Simulation summary

Q: What does optB88-vdW give for Sc2Pd8Zn2InGa3 (space group Immm) (remark: doubtful: it includes the strain energy of another functional's geometry)?
A: The energy of mixing from ScPd4ZnGa2 and ScPd4ZnIn2 in the Immm structure is 5.024 meV/atom.